Computed values

| crystal | space group | functional | atomisation energy per atom [eV atom⁻¹] | experimental value |
|---|---|---|---|---|
| TiBr4 (titanium(IV) bromide) | Pa-3, #205 | r2SCAN meta-GGA | 3.37 | cohesive energy = 3.13 eV per atom (heats of formation) |
| ZrSiS (zirconium silicon sulfide) | P4/nmm, #129 | r2SCAN+rVV10 | 6.02 | - |
| WOF4 (tungsten oxide tetrafluoride) | P-1, #2 | r2SCAN meta-GGA | 5.16 | - |
| PtSe2 (platinum(IV) selenide) | P-3m1, #164 | r2SCAN meta-GGA | 4.04 | - |
| K2Hg(CN)4 | Fd-3m | r2SCAN+rVV10 | 4.78 | - |
| Co2B (dicobalt boride) | I4/mcm, #140 | r2SCAN meta-GGA | 5.37 | - |
| B2 thallous bromide | - | r2SCAN meta-GGA | 2.67 | cohesive energy = 2.4 eV per atom |
| Heusler LiPd2Ge | Fm-3m | r2SCAN meta-GGA | 3.99 | - |
| monoclinic chromium trichloride | - | r2SCAN+rVV10 | 3.51 | CrCl3 (phase not stated): cohesive energy = 3.19 eV per atom (heats of formation) |
| K2Cd(CN)4 (potassium cadmium cyanide) | Fd-3m, #227 | r2SCAN+rVV10 | 4.94 | - |
| alpha-dimanganese trioxide | Pbca, #61 | r2SCAN meta-GGA | 5.06 | cohesive energy = 4.686 eV per atom (rhombic, 0 K) |
| cubic barium titanium oxide | - | r2SCAN meta-GGA | 6.45 | - |